{"formula": "CH-covered Rh(211)", "case": "slab cell with a surface area of 1.07 nm²", "xc": "RPBE//rev-vdW-DF2", "average formation energy per adsorbate with respect to CH₄ and H₂ gases, 0.9 adsorbates/nm² [eV]": 1.03, "average formation energy per adsorbate with respect to CH₄ and H₂ gases, 3.7 adsorbates/nm² [eV]": 1.01, "average formation energy per adsorbate with respect to CH₄ and H₂ gases, 5.6 adsorbates/nm² [eV]": 1.04, "average formation energy per adsorbate with respect to CH₄ and H₂ gases, 7.5 adsorbates/nm² [eV]": 1.15, "average formation energy per adsorbate with respect to CH₄ and H₂ gases, 9.4 adsorbates/nm² [eV]": 1.30, "average formation energy per adsorbate with respect to CH₄ and H₂ gases, 11.2 adsorbates/nm² [eV]": 1.44}
{"formula": "methylated amorphous SiO₂ as a model for SiOCH, with 2.8 Si–CH₃ nm⁻² and 1.4 OH nm⁻²", "case": "reaction OH* + toluidine → C7H8N* + H2O (toluidine = p-toluidine), in-plane cell area 1.45 nm²", "xc": "ωB97M-V//r²SCAN+rVV10", "remark": "r2SCAN+rVV10 missed its lab check on barriers; one patch of a glass that a learned potential made; the slab may have a lower form", "activation barrier from the adsorbed state [eV]": 1.99, "apparent barrier (transition state vs. separated reactants) [eV]": 0.89}
{"formula": "lone Si ad-atom directly on TiN(100), with no layer in between", "xc": "rev-vdW-DF2", "remark": "not checked against measurements", "energy change on adsorbing an isolated atom on the surface (negative if bound) [eV]": -4.047}
{"formula": "gaseous Ru(Me-amd)(CO)2", "case": "name: dicarbonyl(N,N'-dimethylacetamidinato)ruthenium", "xc": "ωB97M-V//ωB97X-D3(BJ)", "remark": "a ground state's spin is unsure", "change in cation energy upon geometry optimization from the neutral structure [eV]": -0.30}
{"formula": "pristine Ru(0001)", "case": "reaction HfCp(NMe2)3 → C11H22HfN3* + H* (by C-H scission; HfCp(NMe2)3 = (cyclopentadienyl)tris(dimethylamido)hafnium) at a full inhibitor layer of pyridine (bound by pyridine → pyridine*; 2.5 per nm²), 1.57 nm² slab cell, gas phase at 10 Pa", "xc": "transition-state theory on rev-vdW-DF2//r²SCAN+rVV10", "remark": "not checked against measurements; a product has no bond to the surface, and might desorb; an unconfirmed saddle; with estimated vibrations", "log10 of the rate constant of the reverse reaction in s⁻¹ at 250 °C": 11.4}
{"formula": "a-InGaZnO₄ (cooling rate 3 K/ps)", "case": "O atom (bonded to 2 In and 2 Ga at 1.85 to 2.52 Å), melt-quench model no. 4, without defects", "xc": "r2SCAN meta-GGA", "remark": "such values missed their lab check; a learned potential made the glass; the sign means little, as η is near 1", "¹⁷O quadrupolar coupling constant C_Q [MHz]": -2.10, "EFG asymmetry parameter η": 0.99}
{"formula": "Ta", "sg": "Im3̄m", "case": "free-standing (110) nanofilm (thickness 1.17 nm), 5-atomic-layer slab, ordered N adsorption on the top side at a coverage of 6.5 × 10¹⁴ atoms/cm²", "xc": "r2SCAN meta-GGA", "remark": "not checked against measurements", "E_ads per N atom (vs. ½ N₂, negative = exothermic, ZPE excluded) [eV]": -2.41}
{"formula": "fluorinated α-Al2O3(0001), with 15.3 F per nm²", "case": "reaction Al(Me2amd)* + 2 F* → Al vacancy + AlF2(Me2amd)(g) (Me2amd = N,N'-dimethylacetamidinate) at a top Al atom (originally bonded to 3 O and 3 F), 1.37 nm² cell", "xc": "ωB97M-V//r²SCAN+rVV10", "remark": "not checked against measurements", "energy cost of releasing the etch product from the surface into the gas phase [eV]": 2.18}